formula & system & theory & remark & highest occupied level of the slab (before the step, relative to vacuum) [eV] & lowest unoccupied level of the slab (before the step, relative to vacuum) [eV] & highest occupied level of the slab (after the step, with any gaseous product gone, relative to vacuum) [eV] & lowest unoccupied level of the slab (after the step, with any gaseous product gone, relative to vacuum) [eV] \\
\hline
amorphous SiO$_{2}$ surface with 1.4 free OH/nm² & etch step (*O)SiF3 + HF(g) + NH3(g) → *OH + NH3(g) + SiF4(g) (HF breaking the last Si-O back bond, with NH3 as the proton's relay; once the site has reacted with 2 HF), initial d(Si-F) = 1.56, 1.57, 1.58 Å and d(Si-O) = 1.59 Å at the reacting Si, 1.59 Å bond broken, cell area 1.45 nm² & r2SCAN+rVV10 & one patch of a glass that a learned potential made; one site of one small amorphous model; the surface is metastable, as it has a lower form & -8.30 & -2.38 & -8.02 & -2.07 \\